Simulation summary

Compound	Symmetry	Case	Method	Remark	Result
Ba2AlTaO6	Fm-3m	-	r²SCAN	-	G_Hill 105.4 GPa; Hill-averaged Young's modulus 264.1 GPa; ν (Hill average) 0.253; isotropic aggregate VP 6.484 km s⁻¹; polycrystalline shear wave velocity 3.728 km s⁻¹
Tl6NbAsSe8	P-43m	-3% biaxial strain in the (001) plane	LDA	-	calculated min. direct gap 0.753 eV
Sn2Ge2P2IBr	-	sheet, +0.75% biaxial strain in its plane	GGA-PBE	doubtful: the k-points may have missed a band edge, or a crossing of bands	CBM effective mass 0.33 m₀
Si6CGe5	P3m1, No. 156	+3% (0001) biaxial strain	GFN1-xTB (tight binding)	-	density of states N(E) averaged over approximately EF ± 0.4 eV 0.104 states/eV per atom; strain energy per atom 20.78 meV/atom; half-trace of the in-plane stress tensor (compression negative) 5.004 GPa